isolated HfO₂(111) slab of 5 cation planes built from the cubic P-43m phase, 2 O replaced by 2 F apiece on each surface per 44 Å² cell by LDA on r2SCAN+rVV10 geometries (remark: not checked against measurements) -> bulk energy of the parent phase with respect to monoclinic P21/c bulk 127.7 meV per cation
OH- and NH-covered beta-phase Si₃N₄(0001) (6.0 and 6.0 per nm², respectively), C atom (in C3H9Si; bonded to 3 H and Si; one of 3 alike) of the adsorbed product of the step O-H* + SiMe3(NMe2) → O-SiMe3* + HNMe2, adsorbed at an areal density of 0.67/nm² by HSE06 ΔSCF on r2SCAN+rVV10 geometries (remark: not checked against measurements; the surface is metastable, as it has a lower form; the product may have lower forms) -> C 1s core-electron binding energy (CEBE) relative to that of C with 3 H and one Si as bonded neighbours in the free Me3SiNMe2 molecule -0.04 eV
the aqueous cleavage of the Si-Si bond of SiH2(SiH3)-SiH3 (a cluster model of silicon) by H2F3⁻, 3 further explicit waters, etchant at 1 mol/L, associative path by B3LYP-D4/C-PCM (remark: this method missed its lab check) -> Gibbs free energy rise ΔG (25 °C, between the two barrier-defining points of ωB97M-V) 119.5 kJ/mol
I⁻ + AsI₂⁺ ion-pair channel of gas-phase AsI₃ under electron impact by CCSD(T)//ωB97X-D3(BJ) (remark: not checked against measurements) -> thermodynamic energy threshold E_thr at 0 K 6.85 eV
amorphous Al₂O₃ with 7.2×10¹⁴ OH/cm², reaction PH3 → PH2* + H* (with the H going to the surface's O), surface cell area 1.11 nm², p = 10 Pa by transition-state theory on HSE06-D3(BJ)//r2SCAN+rVV10 (remark: r2SCAN+rVV10 missed its lab check on sticking probabilities; includes a surface proton's move; one patch of a glass that a learned potential made; other bonds change too; the slab has a lower form) -> Arrhenius activation energy for reaction from the adsorbed state (250 °C) 1.28 eV, log10 of the rate constant from the adsorbed state in s⁻¹ at 250 °C -0.1, log10 of the site-normalized forward reaction rate in s⁻¹ at 250 °C, treating the reaction as irreversible -5.8
Cu [Fm-3m], cleavage through a sheet of Ge on Cu sites in the (111) plane, 4.52 Ge per nm² or 1 per 4 primitive cells of the plane, neutral cell, cut between atomic planes 2.06 Å apart by r2SCAN+rVV10 on r2SCAN geometries (remark: not checked against measurements) -> energy per unit cross-sectional area to cleave into two relaxed surfaces 3.09 J m-2
Mo monomer on Ag(110) by r2SCAN+rVV10 -> shortest distance to an Ag atom at the transition state of the lowest-barrier hop 2.77 Å, height h at the TS of the most favorable hop, above the top atom of the clean surface 1.12 Å, Bader partial charge at the lowest-barrier hop's transition state 0.43 e, absolute Hirshfeld spin moment of the adatom at the saddle point of the easiest hop 4.17 μB
bare (110) face of RuAl, C atom (bonded to H and 2 C, and to Ru of the surface; one of 3 alike) of intact adsorbed pyridine, adsorbed at an areal density of 1.00/nm² by r2SCAN ΔSCF on r2SCAN+rVV10 geometries (remark: its lab check passed, but had no case like this) -> C 1s core-level binding energy relative to EF (calibrated against one experimental peak) 284.15 eV
the gas-phase ion-pair formation e⁻ + MoF2Cl4 → MoFCl4⁺ + F⁻ + e⁻ by r2SCAN-D4//ωB97X-D3(BJ) (remark: not checked against measurements) -> thermodynamic energy threshold E_thr at 0 K 9.06 eV
amorphous SiO₂ with 4.1×10¹⁴ OH/cm², reaction O-H* + Ru(EtCp)2 → O-Ru(EtCp)* + EtCpH (Ru(EtCp)2 = bis(ethylcyclopentadienyl)ruthenium) at a full inhibitor layer of methanesulfonic acid (bound by MeSO3H + OH* → CH3SO3* + H2O; 3.4 per nm²), less one molecule per cell,, cell footprint 1.45 nm² by rev-vdW-DF2//r2SCAN+rVV10 (remark: not checked against measurements; one patch of a glass that a learned potential made; the slab has a lower form) -> ΔE_rxn (separated reactants → adsorbed products) 1.16 eV, overall energy change of reaction from isolated reactants to isolated products 1.76 eV
rutile TiO₂ with 2 Ti replaced by La and 1 oxygen vacancy in a supercell of 8 formula units, fully strained single-domain (101) epilayer on SnO₂, lowest-energy configuration sampled, SG P1, axes as in ideal rutile, at 0 K and constant strain by r2SCAN+rVV10 with PBEsol's Born charges and ε∞ (remark: this method missed its lab check; the rutile cell is probably only metastable; the rutile cell is partly reconstructed; for one orientation of the dopants; r2SCAN+rVV10 missed a lab check of how strain shifts anatase's soft mode; undoped rutile TiO2 comes out much too soft) -> change in out-of-plane polarization from 0 to 1 MV/cm, for the softer sign of the field 2.56 μC/cm2, out-of-plane Wst at 1 MV/cm (softer field polarity) 1.27 J/cm³
rutile TiO2 with 1 Ge for Ti in 8 formula units, (110) film clamped to the lattice of RuO2, space group Cm by r2SCAN+rVV10 (remark: not checked against measurements; for one orientation of the dopants) -> O character of the VBM 1, fraction of Ti character at the bottom of the conduction band 0.90, fraction of O character at the bottom of the conduction band 0.07
single N atom inserted into amorphous TiSi, in one cell, at the most stable site, with nearby atoms Si 1.84, Ti 2.01, Ti 2.05, Ti 2.13, Ti 2.18, Ti 2.51 Å away, without zero-point energy by PBEsol on rescaled r2SCAN geometries (remark: not checked against measurements; a site's energy may be too low, if the glass itself settled; a learned potential made the glass) -> solution energy per atom at the most stable site relative to N₂ gas -2.11 eV
gaseous SiMe2(OMe), name: methoxodimethylsilicon by ωB97M-V//ωB97X-D3(BJ) -> Si 3p component of the MO emptied upon vertical ionization 53 %, Si 3s component of the MO emptied upon vertical ionization 15 %, O 2p component of the MO emptied upon vertical ionization 10 %, C 2p component of the MO emptied upon vertical ionization 8 %, H 1s component of the MO emptied upon vertical ionization 8 %, vacated-MO fraction outside the free atoms' occupied AO shells (vertical ionization) 5 %
gas-phase reaction Al(OtBu)3 + H2O → Al(OH)(OtBu)2 + tBuOH by PBE0-D3(BJ) (remark: not checked against measurements; the saddle lies below the separated products; the reactants first form a complex; the barrier from the reactants' complex may be much higher) -> single-step enthalpy barrier at 298 K from separated reactants -69.1 kJ/mol, activation entropy ΔS‡ at 298 K and 1 bar, elementary step, referenced to the isolated reactants -152 J/(mol K)
[MoF₅(H₂O)] (solvent: water), octahedrally coordinated, doublet spin state by B3LYP-D4/C-PCM with no outer waters -> O–H distance for the bond involving the most positive hydrogen atom 0.975 Å, zero point energy EZP 92.1 kJ/mol, molybdenum coordination number (CN) 6